Compound & Space group & Case & Theory & Result \\
\hline
Ga₂AlPAs₂ & P3m1, trigonal & (11-20)-oriented surface, film 5.9 angstroms in thickness & PBEsol & mean nearest-neighbour distance 2.392 Å; vertical distance between the film's topmost and bottommost nuclei 4.521 Å; separation of the closest pair of atoms 2.320 Å \\
PbSO3 & P21/m & (010) surface, 8.0 Å film & PBEsol & mean nearest-neighbour distance 1.734 Å; vertical distance between the film's topmost and bottommost nuclei 7.587 Å; separation of the closest pair of atoms 1.516 Å \\
TiCoSi₄ & Amm2, orthorhombic & (010)-oriented surface, film 5.2 angstroms in thickness & r2SCAN & mean nearest-neighbour distance 2.373 Å; separation of the closest pair of atoms 2.273 Å \\
InAl₂BP₄ & P3m1, trigonal & (11-20)-oriented surface, film 9.4 angstroms in thickness & r2SCAN & mean nearest-neighbour distance 2.213 Å; vertical distance between the film's topmost and bottommost nuclei 8.749 Å; separation of the closest pair of atoms 1.885 Å \\
GeSiO₄ & Cmmm, orthorhombic & (010)-oriented surface, film 12.4 angstroms in thickness & PBE & mean nearest-neighbour distance 1.818 Å; vertical distance between the film's topmost and bottommost nuclei 11.77 Å; separation of the closest pair of atoms 1.716 Å \\
gamma-titanium monoaluminide & - & (110)-oriented surface, film 10.0 angstroms in thickness & PBE & mean nearest-neighbour distance 2.790 Å; vertical distance between the film's topmost and bottommost nuclei 7.918 Å; separation of the closest pair of atoms 2.776 Å \\
Nb & Im-3m & (111) surface, 12.3 Å film & PBEsol & mean nearest-neighbour distance 2.701 Å; vertical distance between the film's topmost and bottommost nuclei 10.62 Å; separation of the closest pair of atoms 2.541 Å \\
MgYTl & P-62m, hexagonal & (10-10)-oriented surface, film 19.6 angstroms in thickness & PBE & mean nearest-neighbour distance 3.030 Å; vertical distance between the film's topmost and bottommost nuclei 18.32 Å; separation of the closest pair of atoms 2.923 Å \\
AgPd₂AuSn₂ & P-3m1, trigonal & (10-10)-oriented surface, film 12.1 angstroms in thickness & PBEsol & mean nearest-neighbour distance 2.702 Å; vertical distance between the film's topmost and bottommost nuclei 10.98 Å; separation of the closest pair of atoms 2.581 Å \\
fluorite-type CoSi2 & Fm-3m & (110) surface, 9.4 Å film & PBEsol & mean nearest-neighbour distance 2.285 Å; vertical distance between the film's topmost and bottommost nuclei 7.515 Å; separation of the closest pair of atoms 2.281 Å \\
CaF2 & Fm-3m & (111) surface, 12.7 Å film & PBE & mean nearest-neighbour distance 2.381 Å; vertical distance between the film's topmost and bottommost nuclei 11.19 Å; separation of the closest pair of atoms 2.374 Å \\
anti-NiAs-type niobium(III) nitride & - & (10-10)-oriented surface, film 7.7 angstroms in thickness & PBE & mean nearest-neighbour distance 2.156 Å; vertical distance between the film's topmost and bottommost nuclei 6.448 Å; separation of the closest pair of atoms 2.127 Å \\
wurtzite ZnTe & P63mc & (10-10) surface, 3.7 Å film & PBEsol & mean nearest-neighbour distance 2.558 Å; vertical distance between the film's topmost and bottommost nuclei 1.875 Å; separation of the closest pair of atoms 2.558 Å \\
double perovskite LiLa₂TaO₆ & - & (010)-oriented surface, film 8.6 angstroms in thickness & PBEsol & mean nearest-neighbour distance 2.019 Å; vertical distance between the film's topmost and bottommost nuclei 7.768 Å; separation of the closest pair of atoms 1.860 Å \\
CaCdAsBr & P-6m2, hexagonal & (11-20)-oriented surface, film 4.8 angstroms in thickness & PBEsol & mean nearest-neighbour distance 2.681 Å; vertical distance between the film's topmost and bottommost nuclei 3.008 Å; separation of the closest pair of atoms 2.550 Å \\
LiGaAsI & R3m, rhombohedral & (11-20)-oriented surface, film 10.4 angstroms in thickness & PBE & mean nearest-neighbour distance 2.563 Å; vertical distance between the film's topmost and bottommost nuclei 9.059 Å; separation of the closest pair of atoms 2.375 Å \\